Calculated properties

compound & case & theory & remark & result \\
\hline
Ir(C2H4)2Cp/H$_{2}$O thermal ALD process for Ir on Ir(100) & doses: 10 Pa for 2 s then 100 Pa for 10 s, with 5 s purges & a mean-field microkinetic model on optB88-vdW//rev-vdW-DF2 (worse than guessing on published processes) & this model missed its lab check; the model has no sink for the precursor's carbon, so any that stays limits growth & lowest deposition temperature within the ALD window, scanned from 50 to 400 °C 225 °C \\
WOCl$_{4}$/SiH$_{4}$ thermal ALD process for W on W(110) & doses: 10 Pa for 2 s then 100 Pa for 10 s, with 5 s purges & a mean-field microkinetic model on RPBE//rev-vdW-DF2 (worse than guessing on published processes) & this model missed its lab check; some by-products' volatility is assumed & lowest deposition temperature within the ALD window, scanned from 50 to 400 °C 350 °C; maximum deposition temperature within the ALD window, scanned from 50 to 400 °C 400 °C \\
thermal ALD of Ni on Ni(111) from NiCl2, then SiH4 & doses: 10 Pa for 2 s then 100 Pa for 10 s, with 5 s purges & a mean-field microkinetic model on optB88-vdW//rev-vdW-DF2 (worse than guessing on published processes) & this model missed its lab check; growth may be false or begin too cold, as the functionals may put it too far downhill; some by-products' volatility is assumed & lowest deposition temperature within the ALD window, scanned from 50 to 400 °C 175 °C \\
CpPtMe3 + H$_{2}$O$_{2}$ thermal ALD process for Pt on Pt(111) & doses: 10 Pa for 2 s then 100 Pa for 10 s, with 5 s purges & a mean-field microkinetic model on r2SCAN+rVV10//rev-vdW-DF2 (worse than guessing on published processes) & this model missed its lab check; the precursor already loosens a ligand as it lands; the model has no sink for the precursor's carbon, so any that stays limits growth; saturation is unsure, as dense layers rebuild the surface & lowest deposition temperature within the ALD window, scanned from 50 to 400 °C 225 °C \\
thermal Ru ALD (Ru(dmpd)2 + NH$_{3}$) on Ru(10-11) & doses: 10 Pa for 2 s then 100 Pa for 10 s, with 5 s purges, dmpd: 2,4-dimethylpentadienyl & a mean-field microkinetic model on rev-vdW-DF2 (worse than guessing on published processes) & this model missed its lab check; the model has no sink for the precursor's carbon, so any that stays limits growth; rests on which adsorbates are assumed to crowd each other; the precursor may go on decomposing, so the real window may end far lower; the film may be impure & lowest deposition temperature within the ALD window, scanned from 50 to 400 °C 325 °C \\
thermal ALD of Rh on Rh(100) from Rh(cod)Cp, then O2 & doses: 10 Pa for 2 s then 100 Pa for 10 s, with 5 s purges, cod: 1,5-cyclooctadiene & a mean-field microkinetic model on rev-vdW-DF2 (worse than guessing on published processes) & this model missed its lab check; the model has no sink for the precursor's carbon, so any that stays limits growth; saturation is unsure, as dense layers rebuild the surface; the precursor may go on decomposing, so the real window may end far lower; the film may be impure & lowest deposition temperature within the ALD window, scanned from 50 to 400 °C 175 °C \\